Simulation summary

Calculations on the reaction SiCl2(g) + H* → SiHCl2* (insertion in a surface bond) at a surface Ge atom on H/Ge(111) (1.25 nm² cell) with transition-state theory on ωB97M-V//r2SCAN+rVV10 (remark: not checked against measurements) yield a decadic logarithm of the rate per available site in 1/s, from the gas phase over the barrier, at 1 Torr and 300 °C of -1.9, a decadic logarithm of the rate per available site in 1/s, from the gas phase over the barrier, at 1 Torr and 400 °C of -1.4, a decadic logarithm of the rate per available site in 1/s, from the gas phase over the barrier, at 1 Torr and 500 °C of -1.0, a log10(k/s⁻¹) from the adsorbed state at 300 °C of 6.7, a log10(k/s⁻¹) from the adsorbed state at 400 °C of 7.5 and a log10(k/s⁻¹) from the adsorbed state at 500 °C of 8.1.

With DFT (r2SCAN), we obtain for a Ga atom (bonded to 4 O; 3.66 Å from the defect) at an O vacancy (charge +2; the missing O was bonded to 3 Ga; nearest metals Ga at 2.2 Å, Ga at 2.5 Å, Ga at 2.5 Å, Ga at 3.0 Å and Ga at 3.6 Å) in amorphous Ga2O3 (remark: such values missed their lab check; a learned potential made the glass; the sign means little, as η is near 1) a ⁷¹Ga quadrupole coupling constant (C_Q) of -15.9 MHz and an electric field gradient asymmetry parameter of 0.96.

Calculations on Re_5 cluster on monolayer MoTe₂ (lowest form found, unreacted with the surface) with DFT (PBEsol) (remark: the same calculation in r2SCAN+rVV10 missed its lab check; an atom lies within the surface; includes the cost of raising sunken adatoms to the surface; rests on an intact structure that is metastable against reacting with the surface) yield an energy gain per atom on clustering of isolated adatoms (positive if clustering is favourable) of 0.02 eV and a dissociation energy for loss of one atom as an isolated adatom of 1.14 eV.

Calculations on the transition state of the gas-phase abstraction ScBr3 + CH3 → ScBr2 + CH3Br (doublet path) with ωB97X-D3(BJ) yield an unsigned imaginary frequency ν_i of 493 cm⁻¹, a Sc···C separation in the additional bonding contact between the reactants of 4.04 angstrom, a Mayer bond order (MBO) of the additional Sc–C bond linking the reactants of 0.17, a sum of Hirshfeld charges on the atoms of the first reactant of -0.07 e and a total spin population on the atoms of the first reactant of 0.54.

With r2SCAN+rVV10//rev-vdW-DF2, we obtain for the decomposition Mo(CO)₄* → Mo(CO)₃* + CO* on MoSi₂(110) (tetragonal, Mo/Si-terminated) (remark: this method puts whole depositions too far uphill; a ligand is bound by another atom than usual) a surface reaction energy ΔE, each adsorbate in its own cell of 0.01 eV.

Calculations on the gas-phase dissociative electron attachment e⁻ + BMe2(CH2SiMe3) → BMe2 + CH2SiMe3⁻ with PBE0-D3(BJ)//ωB97X-D3(BJ) (remark: not checked against measurements) yield a thermodynamic energy threshold E_thr at 0 K of 3.65 eV.

Calculations on NH₂ adsorbed on Ru/Si-terminated CsCl-type RuSi(110) precovered with 10.3 Si per nm² (0.97 nm² cell) with rev-vdW-DF2 yield a net QTAIM charge on the adsorbate of -0.74 e, an adsorption-induced work function shift Δφ of -0.39 eV and a highest harmonic wavenumber of the adsorbate of 3509 cm⁻¹.

With LC-ωPBE-D3(BJ)/SMD//B3LYP-D4, we obtain for the aqueous cleavage of the Si-O bond of Si(OH)2-O in the ring Si(OH)2O(Si(OH)2O) (a cluster model of strained SiO2) by H3PO4 (3 further explicit waters, etchant at 1 mol/L, associative path) (remark: this method missed its lab check) a free-energy difference at 25 °C (first intermediate, an adduct, minus separated reactants) of -4.4 kJ mol⁻¹ and a Gibbs energy ΔG of the post-reactive complex relative to the reactants at infinite separation (25 °C) of -77.9 kJ mol⁻¹.

With B3LYP-D4/C-PCM, we obtain for the hydrolytic transition state of the Ga-O bond of cluster GaCl₂(H₂O)-OGa(OH)₂(H₂O) (Ga₂O₃ model) in water (3 further explicit waters, in pure water, hydrolysis; at this point: Ga-O breaks) a Ga–O distance to the leaving group of 2.633 angstrom and an imag. freq. (abs. value) of 71 cm⁻¹.

Calculations on an In atom (with a share of the trapped electrons; neighbours O at 2.17, 2.21, 2.26, 2.32 and 2.36 Å; nearest metal In at 2.87 Å; 2.81 Å from the defect) at interstitial H (charge -1; as a hydroxyl; nearest metals Ga at 2.4 Å, In at 2.5 Å, In at 2.7 Å, In at 2.7 Å and In at 2.8 Å) in a-InGaO (In:Ga = 2:1) with LAK ΔSCF on r2SCAN geometries (remark: not checked against measurements; a learned potential made the glass; metals trap two of the electrons, and in HSE06 such forms are almost never as stable as charge +1; without the cell's charged background, about 0.2 eV higher per unit of positive charge) yield a ΔE_B(In 3d) with respect to the pristine-film In average of -0.35 eV.

Calculations on the band of the bend of OH bonded to Si (one mode per cell) at the reacting site after the step O-H* + SiMe3(NMe2) → O-SiMe3* + HNMe2 on β-Si3N4(0001) with 6.0 OH and 6.0 NH per nm² (1.5 nm² cell) with DFT (PBEsol) (remark: such values missed their lab check in r2SCAN+rVV10; the product may have lower forms) yield a harmonic vibrational wavenumber ν̃ of 1066 cm⁻¹.

Calculations on randomly placed S atoms on Al sites in CuAl₂ (copper dialuminide) (space group I4/mcm) (6.2 per 100 lattice sites, or 9% of the Al sites, atoms at rest, averaged over directions) with r2SCAN + Kubo-Greenwood on PBEsol geometries (remark: many defects may have changed form on relaxing) yield a residual electrical resistivity of 59.5 μΩ cm and a residual resistivity per unit defect concentration of 9.6 μΩ cm per % of sites.

Calculations on a Ga atom (bonded to 4 O; 3.55 Å from the defect) at an O vacancy (charge +2; the missing O was bonded to 2 Ga and 1 Zn; nearest metals Zn at 2.3 Å, Ga at 2.9 Å, Ga at 2.9 Å, Zn at 3.0 Å and Zn at 3.2 Å) in a-GaZnO (Ga:Zn = 1:5) with HSE06 on r2SCAN geometries (remark: such values missed their lab check; a learned potential made the glass; includes a lasting rearrangement of the glass) yield a ⁷¹Ga quadrupole coupling constant (C_Q) of 12.3 MHz.

With r2SCAN+rVV10, we obtain for non-polar orthorhombic Hf₀.₅Zr₀.₅O₂ (space group Pbcn) (clamped to the polar phase's (011) plane at +3% biaxial strain, in its own lowest orientation, one quasi-random Hf16Zr16O64 cell) an effective coordination number (ECN) of Hf of 5.9, a mean bond length around Hf of 2.085 angstrom, an effective coordination number (ECN) of Zr of 5.9, a mean bond length around Zr of 2.100 angstrom, an effective coordination number (ECN) of O of 2.9 and a mean bond length around O of 2.092 angstrom.

With hybrid DFT (HSE06), we obtain for an O dangling bond (backed by one Si) with Cl in place of the O near the interface of SiO2 on Si0.75Ge0.25(110) strained to Si (5.8 Å into the amorphous SiO2 from interface 1) (remark: one site in one model; shallow levels aren't counted) a stable charge state across the Si₀.₇₅Ge₀.₂₅ band gap of 0.00 e.

With PBEsol on HSE06 geometries, we obtain for the complex formed by substitutional Mg on the Si site and Li at an interstitial site in quartz (silica) (space group P3₂21) (charge +1, spin 1, about C2 symmetry, nucleus: Mg with 4 O at 1.87 to 1.96 Å and 1 Li at 2.58 Å, part of the defect, 1.96 Å from the atom with the most spin) (remark: the ground state is unsure; the isotropic part lacks core polarization) an isotropic HFCC of magnesium-25 of 3.06 MHz and an axial component b of the ²⁵Mg hyperfine tensor (A_∥ = A_iso + 2b) of -0.09 MHz.